Calculated properties

Formula	Symmetry	Theory	Remark	E_f [eV/atom]
tetragonal aluminum niobate	I4̄m2, #119	RPA@r2SCAN	-	-2.95
tetragonal Sc₂Ag₃	I4/mmm, #139	MS2	doubtful: it includes the strain energy of another functional's geometry	-0.30